orthorhombic MoW2Ta3 (space group Cmmm), Ag on the Mo site, Ag doping level: 16.7% by r2SCAN -> lattice constant a 4.560 Å, lattice constant b 13.70 Å, lattice constant c 6.453 Å, mean distance from the doped site to its 8 nearest neighbours 2.844 Å, change in volume per atom 0.411 %
monoclinic InCdLiSe3 (space group Cm) by PBEsol -> volume 26.5 Å³/atom